DFT results

Formula  Space group  Theory  Calculated band gap [eV]
orthorhombic Mo5 Sn1 V6  No. 71  r²SCAN  0.0